{"formula": "bare TiN(100) slab", "case": "reaction CCTBA → Co2(CO)5(C6H10)* + CO* (CCTBA = dicobalt hexacarbonyl tert-butylacetylene) at a full inhibitor layer of aniline (bound by aniline → C6H6N* + ½ H2; 4.5 per nm²), at a gas pressure of 10 Pa, in a 1.78 nm² simulation cell", "xc": "transition-state theory on optB88-vdW//r2SCAN+rVV10", "remark": "not checked against measurements; from a constrained structure, not a true saddle; the final products' energy is unknown; with estimated vibrations", "log10 of net reaction events per site per second at 150 °C, disregarding competing reactions": -55.0, "log10 of net reaction events per site per second at 250 °C, disregarding competing reactions": -45.0, "log10 of net reaction events per site per second at 350 °C, disregarding competing reactions": -38.1}
{"formula": "a-SiO2 with an OH site density of 4.1 sites/nm²", "case": "(cyclopentadienyl)tris(dimethylamido)hafnium adsorbed on a full inhibitor layer of (dimethylamino)dimethyl(octyl)silane (bound by SiMe2(nOct)(NMe2) + H* → SiC10H23* + C2H7N; 2.8 per nm²), less one molecule per cell,, 1.45 nm² surface unit cell", "xc": "r2SCAN+rVV10", "remark": "a better pose may have been missed; one patch of a glass that a learned potential made; the reference layer relaxed to a lower form; the slab has a lower form", "minimum molecule–inhibitor H–H distance [Å]": 2.17, "Δz of the precursor's Hf from the undisturbed layer's top heavy atom, positive above it [Å]": -0.9, "net Bader charge of the adsorbed molecule [e]": 0.02}
{"formula": "clean (0001) facet of Ru", "case": "bis(ethylcyclopentadienyl)ruthenium adsorbed on a full inhibitor layer of (diethylamino)trimethylsilane (bound by SiMe3(NEt2) → SiC7H18N* + ½ H2; 1.9 per nm²), 1.57 nm² surface unit cell", "xc": "optB88-vdW//r2SCAN+rVV10", "remark": "not checked against measurements", "non-dissociative adsorption energy (negative if bound) [eV]": -0.81}
{"formula": "a-HfO2 (F coverage: 6.7 nm⁻²)", "case": "reaction F* + HfCp(NMe2)3 → NMe2* + Hf(C5H5)F(NMe2)2 (HfCp(NMe2)3 = (cyclopentadienyl)tris(dimethylamido)hafnium), 1.19 nm² surface unit cell", "xc": "HSE06-D3(BJ)//r2SCAN+rVV10", "remark": "r2SCAN+rVV10 missed its lab check on barriers; one patch of a glass that a learned potential made; the saddle may be that of another motion; the slab has a lower form", "transition-state energy relative to the adsorbed state [eV]": 1.12, "apparent activation energy relative to the separated reactants [eV]": -1.32}
{"formula": "clean (111) facet of Cu", "case": "reaction TiBr4 → TiBr3* + Br* at a full inhibitor layer of aniline (bound by aniline → C6H6N* + ½ H2; 5.4 per nm²), 1.48 nm² surface unit cell", "xc": "r2SCAN+rVV10", "remark": "not checked against measurements; a surface atom is drawn up, over an unknown barrier; the inhibitors move aside, over an unknown barrier; the top may be a constrained point on the way into the layer; the top of the way in, as none of the reaction's own was located", "apparent activation energy relative to the separated reactants [eV]": 2.35, "ΔETS = ETS(with inhibitor) − ETS(without inhibitor), best site on each surface [eV]": 4.19}
{"formula": "clean (110) facet of W", "case": "reaction [C8H17S]* + MoCl5 → Cl* + [C8H17S]MoCl4 at a full inhibitor layer of 1-octanethiol (bound by OctSH → C8H17S* + ½ H2; 6.1 per nm²), at a gas pressure of 10 Pa, in a 1.48 nm² simulation cell", "xc": "transition-state theory on r2SCAN+rVV10", "remark": "not checked against measurements; a higher saddle may lie on the way; from a constrained structure, not a true saddle; other bonds change too; the adsorbed precursor is ionized, so this holds only at about one per cell; the separated products may be too high; the top may be a constrained point on the way into the layer; with estimated vibrations", "log10 of net reaction events per site per second at 250 °C, disregarding competing reactions": -16.8, "log10 of net reaction events per site per second at 400 °C, disregarding competing reactions": -13.5, "log10 of net reaction events per site per second at 550 °C, disregarding competing reactions": -11.3}